Calculated properties

- Hf1 O6 Zr2 (No. 139), external pressure of 3 GPa: GGA-PBEsol electron effective mass 0.79 m_e